Simulation summary

Calculations on substitutional Pb on the In site (next to 4 N) in In3AlN3P (No. 156) (substituted fraction x = 1/12) with PBEsol yield a DOS within ~0.4 eV of EF of 0.151 states/eV per atom. Calculations on a neutral Rh vacancy (site 1 of 2) in Rh3Ni (I4/mmm) (32-atom cell) with PBEsol yield a DOS within ~0.4 eV of EF of 1.539 states/eV per atom, a near-EF spin polarization of -6.05 % and a max. atomic spin moment ms of 0.705 μ_B. With OFR2, we obtain for substitutional Ge on the Ir site (site 1 of 2) in TaIr (No. 51) (substituted fraction x = 1/12) a DOS within ~0.4 eV of EF of 0.718 states/eV per atom. With HSE06, we obtain for a neutral S-on-Si antisite in Sc5SiS5 (C2/m) (44-atom cell) a DOS within ~0.4 eV of EF of 0.226 states/eV per atom. With TASK, we obtain for Y3GaO (No. 63) a DOS within ~0.4 eV of EF of 0.559 states/eV per atom. With WC, we obtain for C54 TiSi2 (No. 70) a DOS within ~0.4 eV of EF of 0.362 states/eV per atom. Calculations on neutral antisite Mg on the La sublattice in CaMg2LaAg4 (No. 166) (32 atoms per supercell) with HSE06 yield a DOS within ~0.4 eV of EF of 0.454 states/eV per atom. Calculations on a neutral N interstitial in La2Cr2C3 (C2/m) (28-atom cell) with PBEsol yield a DOS within ~0.4 eV of EF of 0.687 states/eV per atom. With HSE06, we obtain for Cd substituting for Sn in Zr4NiSn (P4/mcc) (1 in 4) a DOS within ~0.4 eV of EF of 0.852 states/eV per atom. With r2SCAN+rVV10, we obtain for substitutional Cu on the Ta site (site 2 of 2) in TaSe3 (No. 11) (substituted fraction x = 1/8) a DOS within ~0.4 eV of EF of 0.191 states/eV per atom. With vdW-DF-cx, we obtain for neutral antisite Se on the S sublattice (site 5 of 7) in ordered NbWS3.5Se0.5 (No. 1) (24 atoms per supercell) a DOS within ~0.4 eV of EF of 0.492 states/eV per atom. With r2SCAN-L, we obtain for a neutral Hf vacancy in ScHfPtPd (No. 216) (32 atoms per supercell) a DOS within ~0.4 eV of EF of 0.649 states/eV per atom. Calculations on Y2Ni4GeAs3 (P-4m2) with LDA yield a DOS within ~0.4 eV of EF of 0.482 states/eV per atom. With PBEsol, we obtain for FeRu2B3 (No. 155) a DOS within ~0.4 eV of EF of 0.381 states/eV per atom and a mixing energy relative to RuB and FeB in the P-6m2 structure of 37.29 meV/atom. With LDA, we obtain for a neutral O vacancy in Sc4CNO2 (No. 139) (40 atoms per supercell) a DOS within ~0.4 eV of EF of 0.220 states/eV per atom. Calculations on a neutral Zn vacancy (site 1 of 5) in Sr2Zn7In (No. 115) (30 atoms per supercell) with PBEsol yield a DOS within ~0.4 eV of EF of 0.491 states/eV per atom.